orthorhombic Ti$_{2}$SnO$_{5}$ in Pbam, no. 55 was studied in r2SCAN, where its density equals 4.93 g/cm³, its energy above competing phases equals 105 meV/atom and its cohesive energy equals 6.09 eV/atom.
Within r2SCAN, the He$_{i}$ defect in monoclinic Cu$_{3}$Mg$_{5}$TaN$_{6}$ in C2, no. 5 is found to have a binding energy of one added He atom of -0.28 eV, a volume that one added He atom takes up of 0.9 Å³ and a change of the cell's net moment with one He atom added of 0.00 μB.
Within r2SCAN, CrZr15O6N18 in R3 is found to have a volume of 13 Å³/atom.
Within HSE06+D3, orthorhombic AlOI (aluminum oxide iodide) in Pca2$_{1}$, no. 29 is found to have an energy of formation of -2.0 eV/atom.
Within r2SCAN+U, monoclinic Gd$_{7}$Cu$_{16}$UO$_{32}$ in P2, no. 3 (remark: the magnetic order is undecided) is found to have a largest atomic moment of 6.90 μB, a magnetisation of 0.60 T and a lead of parallel spins over the best other order of 0.0 meV per magnetic atom.
Cs6GaAl3As2Se6 in P21 was studied in r2SCAN+rVV10, where its bulk modulus equals 21 GPa.
Within G₀W₀@r2SCAN, before the exciton, orthorhombic YScO$_{3}$ (yttrium orthoscandate) in Pnma, no. 62 is found to have a computed band gap by G0W0, before the exciton of 7.12 eV.
Within r2SCAN, Fe2Ga in P6222 is found to have an energy of formation of -0.1 eV/atom.